First-principles data

## α-CsReO4 (space group I41/amd), at 2 GPa
PET-OMat-S (machine-learned potential) results
V/N: 20.8 A^3/atom

## Ti2Al3Ru3 (space group R-3m)
GGA-PBEsol results
V/N: 14.5 A^3/atom

## WMnFeGa (space group P4222, no. 93), pressure: 10 GPa
GGA-PBEsol results
V/N: 11.9 A^3/atom

## Hg6TeS5 (space group P31m, no. 157)
PET-OMat-S+D3(BJ) (machine-learned potential) results
V/N: 27.4 A^3/atom

## LaRu2Si (space group Cmcm)
r²SCAN results
V/N: 19.0 A^3/atom

## Mg2ZnSnSe4 (space group Pmm2)
WC results
V/N: 22.0 A^3/atom

## AuBiAs (space group P213, no. 198)
WC results
V/N: 24.1 A^3/atom

## Cd5Mg2Te7 (space group R3m, no. 160), -0.8% uniaxial strain parallel to [0001]
GGA-PBEsol results
V/N: 34.0 A^3/atom